Computed values

We ran PBEsol on Pt4Te3S in I-42m (remark: doubtful: the cell and its end members may not have kept one structure) and found that its PtS–PtTe mixing energy (P42/mmc endmembers as reference) is 67.30 meV per atom.